Computed values

* tetragonal cobalt iridium nickel silicide Co3Ir3Ni2Si4 in I-42m, No. 121: WC (remark: doubtful: it includes the strain energy of another functional's geometry) energy of mixing ΔE_mix (reference states: Ir3NiSi2 and Co3NiSi2, both in space group P-4m2) 24.84 meV atom⁻¹